Simulation summary

Hf2TiSe3Te3, sheet, +0.5% biaxial strain in its plane | PBE | work function: 4.94 eV
cobalt bromide (CoBr2), atomically thin sheet | PBE (remark: not the ground state) | work function: 5.14 eV
niobium molybdenum telluride (NbMoTe4), atomically thin sheet, under an in-plane biaxial strain of +4% | LDA | work function: 5.36 eV
niobium tungsten telluride (NbWTe4), atomically thin sheet, uniaxial strain of +3% parallel to the shortest primitive vector, no Poisson relaxation | PBEsol | work function: 5.07 eV
AgGaSSe, sheet | r2SCAN (remark: doubtful) | work function: 4.87 eV
AlVSe2Te2, atomically thin sheet | PBEsol (remark: doubtful) | work function: 5.20 eV
WZrTe4, sheet | LDA | work function: 5.27 eV
tantalum selenide (TaSe2), atomically thin sheet | PBEsol | work function: 4.68 eV
Fe2SbPSe6, atomically thin sheet, same cell size and shape as Mn2SbPSe6 | PBEsol (remark: doubtful) | work function: 4.61 eV
CuCdAsBr, sheet, on the lattice of CuZnAsBr | PBEsol+SOC | work function: 4.99 eV
SnSeTe, atomically thin sheet | PW91 (remark: doubtful) | work function: 5.21 eV
Hf3S2Se2Te2, atomically thin sheet, under an in-plane biaxial strain of +1% | PBEsol | work function: 4.91 eV
TiSSe, atomically thin sheet, under an in-plane biaxial strain of +1% | LDA | work function: 5.65 eV
copper selenide (CuSe), atomically thin sheet | LDA | work function: 5.85 eV
vanadium niobium sulfide (VNbS4), atomically thin sheet | optB86b-vdW | work function: 6.14 eV
niobium tungsten sulfide (NbWS4), atomically thin sheet, under an in-plane biaxial strain of +4% | rSCAN | work function: 6.20 eV